Computed values

We ran rev-vdW-DF2 on surface-bound Al(CH3)F on aluminum-terminated NiAl(100) and found that its shortest bond from adsorbate Al to surface Al is 2.71 angstrom, its closest F(ads)–Al(surf) contact is 1.82 angstrom, its Al–C bond length in the adsorbate is 1.96 angstrom, its C–H bond length in the adsorbate is 1.10 angstrom and its Al–F bond length in the adsorbate is 1.90 angstrom.